First-principles data

Calculations on Rh_{In} in cubic indium phosphide (F-43m) (charge +2, atom: In with 4 P at 2.55 to 2.65 Å, 4.1 Å from the defect) with PBEsol ΔSCF on r²SCAN geometries (remark: such values missed their lab check, which had only other elements; one k-point can split like atoms by about 0.3 eV) yield a binding-energy shift of the In 3d photoemission peak from its position in the defect-free material of 0.34 eV. With HSE06 ΔSCF on r²SCAN geometries, we obtain for the nearest metal to an H on metal at an O vacancy holding one H (charge -1; with two electrons trapped on metals) in non-crystalline In–Ga–Zn oxide with [In]:[Ga]:[Zn] = 2:1:1 (remark: not checked against measurements; a learned potential made the glass; without the cell's charged background, about 0.2 eV higher per unit of positive charge; most sites may ionize in a larger cell; some sites include a lasting rearrangement of the glass; most sites are probably less stable than at charge +1) an average In 3d binding energy shift for 10 sites occupied by In, with respect to the In average in the defect-free film of -0.15 eV, a minimum In 3d core-level binding-energy shift over 10 In sites (relative to the In mean in the defect-free film) of -0.61 eV, a XPS binding-energy shift of In 3d from the indium average in the defect-free film (highest value among 10 sites where the probed atom is In) of 0.16 eV, an In 3d core-level binding energy shift relative to the In average in the defect-free film, averaged over the 6 sites bonded to 4 O and 1 H of -0.04 eV, an In 3d core-level binding energy shift relative to the In average in the defect-free film, averaged over the 4 sites bonded to 5 O and 1 H of -0.32 eV and an average Zn 2p binding energy shift for 13 sites occupied by Zn, with respect to the Zn average in the defect-free film of -0.01 eV. Calculations on an In atom (neighbours O at 2.05, 2.13, 2.15, 2.20, 2.30 and 2.34 Å; nearest metal In at 3.06 Å) in indium zinc oxide (amorphous, 5 In per 1 Zn) (non-defective cell, melt-quench realization 5) with r²SCAN ΔSCF (remark: not checked against measurements; a learned potential made the glass) yield an In 3d core-level binding energy shift relative to the In average in the defect-free film of 0.03 eV. With HSE06 ΔSCF on r²SCAN geometries, we obtain for the nearest metal to an H on metal at an O vacancy holding one H (charge +1) in amorphous In-Ga-Zn oxide (In:Ga:Zn = 3:2:1) (remark: not checked against measurements; a learned potential made the glass; without the cell's charged background, about 0.2 eV higher per unit of positive charge; some sites include a lasting rearrangement of the glass) a minimum In 3d core-level binding-energy shift over 10 In sites (relative to the In mean in the defect-free film) of -0.25 eV, a XPS binding-energy shift of In 3d from the indium average in the defect-free film (highest value among 10 sites where the probed atom is In) of 0.85 eV, an In 3d core-level binding energy shift relative to the In average in the defect-free film, averaged over the 4 sites bonded to 4 O and 1 H of 0.23 eV and an In 3d core-level binding energy shift relative to the In average in the defect-free film, averaged over the 6 sites bonded to 5 O and 1 H of -0.01 eV. Calculations on an In atom (with a share of the trapped electrons; neighbours O at 2.14, 2.31, 2.31 and 2.45 Å; nearest metal In at 2.91 Å; 4.28 Å from the defect) at interstitial H (charge -1; as a hydroxyl; nearest metals Ga at 2.7 Å, Ga at 2.7 Å, In at 2.8 Å, In at 2.8 Å and Ga at 3.2 Å) in indium gallium oxide (amorphous, 3 In per 1 Ga) with LAK ΔSCF on r²SCAN geometries (remark: not checked against measurements; a learned potential made the glass; metals trap two of the electrons, and in HSE06 such forms are almost never as stable as charge +1; includes a lasting rearrangement of the glass; without the cell's charged background, about 0.2 eV higher per unit of positive charge) yield an In 3d core-level binding energy shift relative to the In average in the defect-free film of -0.15 eV. Calculations on an In atom (with a share of the trapped electrons; neighbours O at 2.16, 2.18, 2.43 and 2.59 Å; nearest metal Ga at 2.75 Å; 1.73 Å from the defect) at an O vacancy with one H 4.0 Å away (charge -1; as H on metal; the missing O was bonded to 1 In, 1 Ga and 1 Zn; the metals nearest to the vacant site are Ga at 1.4 Å, In at 1.7 Å, Zn at 2.2 Å, Zn at 3.3 Å and In at 3.5 Å) in amorphous InGaZnO4 with HSE06 ΔSCF on r²SCAN geometries (remark: not checked against measurements; a learned potential made the glass; metals trap two of the electrons, and in HSE06 such forms are almost never as stable as charge +1; without the cell's charged background, about 0.2 eV higher per unit of positive charge) yield an In 3d core-level binding energy shift relative to the In average in the defect-free film of -0.14 eV. With LAK ΔSCF on r²SCAN geometries, we obtain for an In atom (with a share of the trapped electrons; neighbours O at 2.14, 2.23, 2.23 and 2.32 Å; nearest metal In at 2.97 Å; 1.98 Å from the defect) at an O vacancy holding one H (charge -1; as H on metal; the missing O was bonded to 3 In and 1 Zn; nearest metals In at 1.6 Å, In at 2.0 Å, Zn at 2.1 Å, In at 2.7 Å and In at 3.4 Å) in amorphous In-Ga-Zn oxide (In:Ga:Zn = 5:1:3) (remark: not checked against measurements; a learned potential made the glass; it may ionize in a larger cell; metals trap two of the electrons, and in HSE06 such forms are almost never as stable as charge +1; without the cell's charged background, about 0.2 eV higher per unit of positive charge) an In 3d core-level binding energy shift relative to the In average in the defect-free film of -0.05 eV. With r²SCAN ΔSCF, we obtain for an In atom (with a share of the trapped electrons; neighbours O at 2.21, 2.21, 2.24 and 2.50 Å; H at 2.03 Å; nearest metal Ga at 2.71 Å; 1.71 Å from the defect) at an O vacancy with one H 2.1 Å away (charge -1; as H on metal; the missing O was bonded to 1 In and 2 Ga; the metals nearest to the vacant site are Ga at 1.4 Å, In at 1.7 Å, Ga at 2.5 Å, Ga at 3.4 Å and Ga at 3.4 Å) in indium gallium oxide (amorphous, 1 In per 1 Ga) (remark: not checked against measurements; a learned potential made the glass; the structure isn't a minimum in HSE06; metals trap two of the electrons, and in HSE06 such forms are almost never as stable as charge +1; without the cell's charged background, about 0.2 eV higher per unit of positive charge) an In 3d core-level binding energy shift relative to the In average in the defect-free film of -0.32 eV.